DFT results

* Cu1 La1 Se2 (P21/c, no. 14): DFT-r2SCAN average frequency weighted by the La partial VDOS 107 cm^-1, average frequency weighted by the Cu partial VDOS 103 cm^-1, average frequency weighted by the Se partial VDOS 139 cm^-1
* B1 Se3 Sn1 (P1, no. 1): r²SCAN+rVV10 average frequency weighted by the Sn partial VDOS 93 cm^-1, average frequency weighted by the B partial VDOS 555 cm^-1, average frequency weighted by the Se partial VDOS 155 cm^-1
* F3 Y1 (P63/m, no. 176): DFT-r2SCAN average frequency weighted by the Y partial VDOS 201 cm^-1, average frequency weighted by the F partial VDOS 307 cm^-1
* Ba3 Hf1 Mn2 O9 (P63/mmc, no. 194): r²SCAN+U average frequency weighted by the Ba partial VDOS 109 cm^-1, average frequency weighted by the Mn partial VDOS 340 cm^-1, average frequency weighted by the Hf partial VDOS 165 cm^-1, average frequency weighted by the O partial VDOS 410 cm^-1
* Ge2 O7 V2 (C2/c, no. 15): r²SCAN+U average frequency weighted by the Ge partial VDOS 296 cm^-1, average frequency weighted by the V partial VDOS 311 cm^-1, average frequency weighted by the O partial VDOS 471 cm^-1
* Al2 As4 Ca3 (Pnnm, no. 58): DFT-r2SCAN average frequency weighted by the Ca partial VDOS 171 cm^-1, average frequency weighted by the Al partial VDOS 277 cm^-1, average frequency weighted by the As partial VDOS 153 cm^-1
* Ba2 Mg2 P3 (C2/m, no. 12): r²SCAN+rVV10 average frequency weighted by the Ba partial VDOS 87 cm^-1, average frequency weighted by the Mg partial VDOS 238 cm^-1, average frequency weighted by the P partial VDOS 224 cm^-1
* AuSn (Pnma): DFT-r2SCAN average frequency weighted by the Au partial VDOS 69 cm^-1, average frequency weighted by the Sn partial VDOS 92 cm^-1
* gamma-TiCu (P4/nmm): DFT-r2SCAN average frequency weighted by the Ti partial VDOS 232 cm^-1, average frequency weighted by the Cu partial VDOS 155 cm^-1
* Ag2AlBSe4 (I-4): DFT-r2SCAN average frequency weighted by the Ag partial VDOS 73 cm^-1, average frequency weighted by the Al partial VDOS 307 cm^-1, average frequency weighted by the B partial VDOS 517 cm^-1, average frequency weighted by the Se partial VDOS 162 cm^-1
* C4H5FO2 (P21/c, no. 14): r²SCAN+rVV10 average frequency weighted by the C partial VDOS 861 cm^-1, average frequency weighted by the H partial VDOS 1650 cm^-1, average frequency weighted by the O partial VDOS 497 cm^-1, average frequency weighted by the F partial VDOS 317 cm^-1
* O1 Sn1 (Pmn21, no. 31): r²SCAN+rVV10 average frequency weighted by the Sn partial VDOS 133 cm^-1, average frequency weighted by the O partial VDOS 383 cm^-1
* Ca2LaAgF8 (I4/mmm): DFT-r2SCAN average frequency weighted by the Ag partial VDOS 91 cm^-1, average frequency weighted by the Ca partial VDOS 214 cm^-1, average frequency weighted by the La partial VDOS 144 cm^-1, average frequency weighted by the F partial VDOS 254 cm^-1
* F6 Ho1 Na1 Rb2 (I4/m, no. 87): DFT-r2SCAN average frequency weighted by the Rb partial VDOS 72 cm^-1, average frequency weighted by the Na partial VDOS 223 cm^-1, average frequency weighted by the Ho partial VDOS 142 cm^-1, average frequency weighted by the F partial VDOS 228 cm^-1
* Dy1 Li1 Se2 (R-3m, no. 166): DFT-r2SCAN average frequency weighted by the Li partial VDOS 179 cm^-1, average frequency weighted by the Dy partial VDOS 103 cm^-1, average frequency weighted by the Se partial VDOS 136 cm^-1
* γ-ZrH: DFT-r2SCAN average frequency weighted by the Zr partial VDOS 150 cm^-1, average frequency weighted by the H partial VDOS 1230 cm^-1
* Hf1 N2 O1 Zr1 (I4mm, no. 107): DFT-r2SCAN average frequency weighted by the Hf partial VDOS 171 cm^-1, average frequency weighted by the Zr partial VDOS 246 cm^-1, average frequency weighted by the O partial VDOS 372 cm^-1, average frequency weighted by the N partial VDOS 537 cm^-1
* Cu1 K2 Nb1 Se4 (Fddd, no. 70): r²SCAN+rVV10 average frequency weighted by the K partial VDOS 92 cm^-1, average frequency weighted by the Cu partial VDOS 134 cm^-1, average frequency weighted by the Nb partial VDOS 229 cm^-1, average frequency weighted by the Se partial VDOS 135 cm^-1
* Ag2 Al1 Ga1 O4 (I-4, no. 82): DFT-r2SCAN average frequency weighted by the Ag partial VDOS 73 cm^-1, average frequency weighted by the Ga partial VDOS 246 cm^-1, average frequency weighted by the Al partial VDOS 465 cm^-1, average frequency weighted by the O partial VDOS 453 cm^-1
* Ca1 Ge1 O6 Pt1 (P-31c, no. 163): DFT-r2SCAN first moment of the normalized phonon density of states 376 cm^-1, first-moment Debye temperature 722 K, widest phononic band gap 98 cm^-1, zero-point energy (ZPE) 70.0 meV/atom, cV(298 K) 0.414 J/(g K)
* O12 Y6 Zr1 (R-3, no. 148): DFT-r2SCAN first moment of the normalized phonon density of states 316 cm^-1, first-moment Debye temperature 605 K, widest phononic band gap 84 cm^-1, zero-point energy (ZPE) 58.7 meV/atom, cV(298 K) 0.471 J/(g K)
* filled skutterudite BaRu4Sb12: DFT-r2SCAN average frequency weighted by the Ba partial VDOS 84 cm^-1, average frequency weighted by the Ru partial VDOS 175 cm^-1, average frequency weighted by the Sb partial VDOS 130 cm^-1
* Ge3 La1 Ti1 (P63/mmc, no. 194): DFT-r2SCAN average frequency weighted by the La partial VDOS 106 cm^-1, average frequency weighted by the Ti partial VDOS 240 cm^-1, average frequency weighted by the Ge partial VDOS 161 cm^-1
* BaCaFe4O8 (P-31m): r²SCAN+U average frequency weighted by the Ba partial VDOS 79 cm^-1, average frequency weighted by the Ca partial VDOS 222 cm^-1, average frequency weighted by the Fe partial VDOS 278 cm^-1, average frequency weighted by the O partial VDOS 406 cm^-1